Calculated properties

HSE06 predicts that BaLaCuS4 (space group I4mm) has a lowest ω_opt(Γ) (< 0 if imaginary) of 66.96 1/cm.
r2SCAN predicts that HfTiAg₄Al₂ (space group #187) (cell parameters taken from HfTiPd₄Al₂) has a mean nearest-neighbour distance of 2.610 angstrom and an average Ag-site bond length (11 nearest neighbors) of 2.747 angstrom.
HSE06+D3 gives t-Se (under biaxial strain of -0.75% in the (101̄0) plane) a lowest ω_opt(Γ) (< 0 if imaginary) of 86.80 1/cm.
r2SCAN+D3(BJ) predicts that Ca₂Sc₂O₅ (space group #12) (remark: doubtful: it includes the strain energy of another functional's geometry) has a formation energy per atom of -3.58 eV per atom.
PBEsol predicts that Sn₈SSe₃Te₄ (space group #166) has a formation energy per atom of -0.37 eV per atom.
AM05 gives Rb₂LiZrOF₅ (space group #107) (remark: doubtful) a CBM effective mass of 7.27 mₑ.
r2SCAN+SOC gives full-Heusler Fe₂GaV (under biaxial strain of -2.25% in the (001) plane, other dimensions fixed) a DOS within ~0.2 eV of EF of 0.037 states/eV per atom, a total energy per atom referenced to zero strain of 22.10 meV per atom and a mean in-plane stress (negative in compression) of -14.60 GPa.
PBEsol gives CaMoO4 (space group Cmcm) (on the lattice of SrMoO4) a mean nearest-neighbour distance of 1.890 angstrom and an average Ca-site bond length (8 nearest neighbors) of 2.603 angstrom.